Calculated properties

L11 PtCu (R-3m), +2% biaxial strain in the (0001) plane by PBE (remark: doubtful) → density of states N(E) averaged over approximately E_F ± 0.2 eV 0.490 states/eV per atom, ΔE vs. the undeformed cell 10.53 meV/atom, average in-plane normal stress (+ tensile, − compressive) 6.438 GPa
Ca1 Cl3 Ni1 (Pm-3m) by AM05 → density of states N(E) averaged over approximately E_F ± 0.2 eV 0.283 states/eV per atom